{"formula": "amorphous In-Ga-Zn oxide (In:Ga:Zn = 3:2:1)", "case": "In atom (bonded to 6 O; 3.83 Å from the defect) at interstitial H (charge -1; as H on metal; nearest metals Ga at 1.5 Å, In at 2.3 Å, Ga at 3.4 Å, Ga at 3.7 Å and Zn at 3.8 Å)", "xc": "DFT-r2SCAN", "remark": "not checked against measurements; a learned potential made the glass; usually not the lowest form at this charge; includes a lasting rearrangement of the glass; without the cell's charged background, about 0.2 eV higher per unit of positive charge; with the core hole its sign may differ", "In 1s binding energy shift in the initial-state approximation, relative to the In mean in the pristine film [eV]": -0.09, "initial-state indium 1s core-electron binding energy minus that of the same atom without the defect [eV]": -0.49}
{"formula": "uncovered (100) face of Si0.5Ge0.5, reconstructed into asymmetric dimers with primitive (2×2) periodicity", "case": "Si atom (in Cl5Si2; bonded to 3 Cl and Si) of reacted Si2Cl6 (split into Cl5Si2 (on Ge) and Cl (on Si)), adsorption density 0.82 nm⁻²", "xc": "r²SCAN+rVV10", "remark": "one random arrangement of the alloy; other products may be lower", "smallest bond length d(Si–Cl) [Å]": 2.02, "maximum bond distance r_max(Si–Cl) [Å]": 2.10, "d_Si-Si [Å]": 2.35, "height z (z = 0 at the top heavy atom of the adsorbate-free surface) [Å]": 2.8}
{"formula": "amorphous In-Ga oxide (In:Ga = 1:2)", "case": "In atom (bonded to 6 O at 2.10 to 2.38 Å), defect-free, quenched sample 8", "xc": "HSE06 on r²SCAN geometries", "remark": "such values missed their lab check, which had only other elements; a learned potential made the glass", "nuclear quadrupole interaction constant C_Q(¹¹⁵In) [MHz]": 297}
{"formula": "polar orthorhombic HfO2 (space group Pca2_1) with 9.38% of the cations replaced by La and 9.38% by V", "case": "cell and ions relaxed to zero stress, single Hf26La3V3O64 SQS cell", "xc": "DFT-PBEsol", "remark": "not checked against measurements; the polar phase is strongly distorted", "tr(ε∞)/3": 5.37}
{"formula": "Zn_Hf near the a-HfO2/a-InGa3Zn2O8 interface", "case": "7-coordinated site (all O) in amorphous HfO2, 5.6 Å away from interface 2", "xc": "TASK", "remark": "one site in one model; one charge is only metastable; the glass itself may hold the carrier; includes a wider rearrangement of the stack; involves a charge at which the stack's own anions bond to each other; not converged with the cell's size; the same calculation in HSE06 missed its lab check", "E(+2/0) − EV, with EV of amorphous InGa3Zn2O8 [eV]": -0.13, "E(+1/0) − EV, with EV of amorphous InGa3Zn2O8 [eV]": -0.35}
{"formula": "a-InGaZnO4 (6.9 OH/nm²)", "case": "band of the bend of OH bonded to Ga and In (mixed with the torsion of OH bonded to Si; bend of OH bonded to two Zn; the 3rd highest in wavenumber of 5 such; 2 modes per cell) at the reacting site after the step O-SiH2(NEt2)* + H2O → O-SiH2(OH)* + HNEt2 (earlier: SiH2(NEt2)2 binds at O-H and loses NEt2 as HNEt2), 1.2 nm² surface cell", "xc": "r²SCAN+rVV10", "remark": "such values missed their lab check in r2SCAN+rVV10; one small patch, and a learned potential made the glass; the product may have lower forms", "intensity-weighted band centre (harmonic) [1/cm]": 864, "harmonic band position after H → D exchange [1/cm]": 647}
{"formula": "second TS in the aqueous Zn-Se bond-breaking reaction between HF and the Zn(OH)(H2O)2-SeH cluster model of ZnSe", "case": "3 further explicit waters, etchant at 1 mol/L, a path on which the metal first binds the new group; at this point: Zn-Se breaks", "xc": "B3LYP-D4/C-PCM", "Zn–Se(leaving group) distance [Å]": 3.303, "abs(ν_imag) [1/cm]": 64}
{"formula": "isolated Au adatom on Al(111) under 1.5% biaxial tensile strain", "xc": "transition-state theory on r²SCAN+rVV10", "remark": "not checked against measurements; only a scale, as the barrier is under 3 kT", "surface-diffusion hop rate per path, lowest-barrier direction, 250 °C [s⁻¹]": 8.3e+10, "surface-diffusion hop rate per path, lowest-barrier direction, 400 °C [s⁻¹]": 1.6e+11}
{"formula": "clean h-La2O3(0001) surface", "case": "O atom (bonded to H and C, and to La of the surface; donating an H bond to O) of intact adsorbed MeOH, adsorption density 0.83 nm⁻²", "xc": "HSE06 ΔSCF on r²SCAN+rVV10 geometries", "remark": "not checked against measurements; at best metastable, as a reacted form is lower; a little less sure, as it converged slowly", "O 1s XPS chemical shift referenced to gaseous methanol (O bonded to H and C) [eV]": -2.02}
{"formula": "O-site F in amorphous Ga-Zn mixed oxide ([Ga]:[Zn] = 1:1)", "case": "at an O site with original Ga–O bond lengths of 1.88, 1.88 and 1.97 Å", "xc": "HISS", "remark": "a learned potential made the glass; not checked against measurements; one site in one model", "Fermi level, counted upwards from the conduction band minimum, at which the ion takes two electrons and parts into a neutral O vacancy and a distant ion (charge +1) [eV]": -0.29}
{"formula": "surface reaction NH* + O* → OH* + N* on the Pt(111) surface", "xc": "r²SCAN+rVV10//rev-vdW-DF2", "remark": "the same calculation in rev-vdW-DF2 missed its lab check", "energy barrier measured from the isolated adsorbed reactants [eV]": 1.74}
{"formula": "GaAs:Pb (F-43m, [Pb] = 1.4×10²¹ cm⁻³, 6.25% of the Ga sublattice)", "case": "regularly spaced neutral dopants, constrained to the pristine r2SCAN cell, no SO coupling", "xc": "HSE06 on r²SCAN geometries", "remark": "not checked against measurements; its carriers are neither clearly free nor bound; the conduction band edge is ill-defined", "majority-spin energy shift due to doping of the lowest-lying state of the split conduction band bottom [eV]": -0.555, "share of spectral weight held by the lowest level resulting from the splitting of the majority-spin CBM [%]": 46, "doping-induced shift of the second-lowest sublevel of the split conduction band edge (majority spin) [eV]": 0.160, "percentage spectral weight of the second-lowest split CBM level, majority-spin channel [%]": 52}